{"formula": "HfSSe", "sg": "P3m1", "case": "sheet, 1 layer", "xc": "HSE06@PBE", "conduction band minimum below the vacuum level [eV]": 4.64}
{"formula": "FeCo2Ni2", "case": "(100) film, about 11 Å thick (on the ordered crystal's own axes), with Pt for the outermost Co", "xc": "r2SCAN", "DOS within ~0.2 eV of EF [states/eV per atom]": 0.921, "spin polarisation near the Fermi level [%]": -68.52, "max. atomic spin moment ms [μ_B]": 3.049}
{"formula": "monoclinic PdPtSi2(010) surface", "sg": "#11", "case": "thickness t = 3.6 Å", "xc": "LDA", "specific surface energy [J/m2]": 1.52}
{"formula": "FeCo", "case": "(010) film, around 12 Å thick, {110} surface in the parent cubic setting, substitutional W on the outermost Fe sites", "xc": "WC", "DOS within ~0.2 eV of EF [states/eV per atom]": 1.210, "spin polarisation near the Fermi level [%]": -40.15, "max. atomic spin moment ms [μ_B]": 2.545}
{"formula": "cubic In2Sc6CN", "sg": "#225", "xc": "LDA", "remark": "doubtful: it includes the strain energy of another functional's geometry", "E_form [eV atom⁻¹]": -1.05}
{"formula": "Hg2SSe", "sg": "P3m1", "case": "(11-20) surface, 6.4 Å film", "xc": "HSEsol", "ionization potential (IP) [eV]": 6.25}
{"formula": "θ-tantalum nitride(11-20) surface", "case": "thickness t = 8.8 Å", "xc": "PBEsol", "specific surface energy [J/m2]": 3.48}
{"formula": "ferroselite (iron diselenide)", "case": "neutral selenium self-interstitial, Se-rich case, periodic cell with 24 atoms", "xc": "MACE-MPA-0 (machine-learned potential)", "formation enthalpy [eV]": 3.62}